DFT results

Q: What does r²SCAN+rVV10 give for AsCdGaO [R3, No. 146]?
A: The net magnetization is 0.0 Bohr magnetons per atom.

Task: estimate the r²SCAN+U result for Fe2OF4 [P21/c].
Answer: volume 12 Å^3/atom

Q: What does DFT (r2SCAN) give for BaBi3Fe5K2MnO15 [P-1, No. 2]?
A: The largest local moment is 3.64 μ_B, the magnetic polarization J is 0.00 T and the energy change from FM to the most stable non-FM ordering is -333 meV per magnetic atom.

Q: What does DFT (r2SCAN) give for F6HgPb2 [Cmce, No. 64]?
A: The net magnetization is 0.0 Bohr magnetons per atom.

Q: What does r²SCAN+rVV10 give for TlSbS2 (thallium antimony sulfide) [R-3m, No. 166]?
A: The bulk modulus is 50 GPa.

Task: estimate the r²SCAN+U result for GeO3Ti2 [Amm2, No. 38].
Answer: ρ 4.56 g/cc and decomposition energy (negative if stable) 52 meV atom⁻¹

Task: estimate the DFT (r2SCAN) result for SrMoSiO6 [P1].
Answer: calculated minimum direct band gap 3.65 eV

Q: What does PBEsol+DMFT at 600 K with a fixed double counting, paramagnetic give for BMn2Tc [I-4, No. 82] (double counting: fixed, bands: pbesol, kelvin: 600)?
A: The DMFT spectral gap in the paramagnetic state is 0.0 eV, the mass renormalisation factor within DMFT is 2.21, the DMFT electronic specific heat coefficient per formula unit is 23.1 mJ/(mol K²), the largest long-lived local moment along one axis in paramagnetic DMFT is 1.21 μ_B and the maximum instantaneous local moment along a single axis (DMFT) is 2.38 μ_B.

Task: estimate the r²SCAN+rVV10 result for HfO5SnZr [P21/c, No. 14].
Answer: ρ 7.25 g/cc, decomposition energy (negative if stable) 109 meV atom⁻¹ and crystal binding energy relative to isolated atoms 6.93 eV/atom

Q: What does r²SCAN+rVV10 give for Mg2(SO4)S [P2221]?
A: The ρ is 2.64 g/cc, the decomposition energy (negative if stable) is 93 meV atom⁻¹ and the crystal binding energy relative to isolated atoms is 4.65 eV/atom.

Q: What does DFT (r2SCAN) give for the (110) face of Heusler Pd2SnTi?
A: The work function φ is 4.4 eV.

Task: estimate the DFT (r2SCAN) result for FeRhSi2Y [P4/nmm, No. 129].
Answer: rigidity modulus 85 GPa and Young's modulus 210 GPa

Task: estimate the DFT (r2SCAN) result for the (001) face of B3HO5 [P21, No. 4].
Answer: surface energy γ 0.4 J m-2

Q: What does DFT (PBEsol) give for L21 Fe2CrGa [Fm-3m]?
A: The E_f is -0.1 eV/atom.

Task: estimate the r²SCAN+rVV10 result for CrMo5Te8 [P1].
Answer: net magnetization 0.1 Bohr magnetons per atom

Q: What does DFT (r2SCAN) give for Ir4Si3 [I-43d, No. 220]?
A: The volume is 14 Å^3/atom.

Task: estimate the DFT (r2SCAN) result for Co2Ga3Ni [P-3m1, No. 164].
Answer: bulk modulus 177 GPa

Q: What does r²SCAN+D4 give for As2Sb4Te3 [P-3m1, No. 164]?
A: The ρ is 6.50 g/cc, the decomposition energy (negative if stable) is 43 meV atom⁻¹ and the DOS(E_F) is 0.02 per eV per atom.

Task: estimate the DFT (r2SCAN) result for F7Sr2Y [P-1, No. 2].
Answer: net magnetization 0.0 Bohr magnetons per atom

Task: estimate the r²SCAN+rVV10 result for Cr2Se5Sn [Fddd, No. 70].
Answer: E_f -0.7 eV/atom

Q: What does DFT (r2SCAN) give for ZrTiMn2Ge2 [Amm2]?
A: The volume is 16 Å^3/atom.

Q: What does r²SCAN+U give for Ti2Ge2O5 [Pmm2]?
A: The volume is 13 Å^3/atom.

Task: estimate the HSE06+D3 result for MnO7SeW [P21/c, No. 14].
Answer: largest local moment 4.19 μ_B, magnetic polarization J 0.00 T and energy change from FM to the most stable non-FM ordering -3 meV per magnetic atom

Task: estimate the DFT (r2SCAN) result for the (112) face of GeS4Zn2 [I-4, No. 82].
Answer: surface energy γ 0.6 J m-2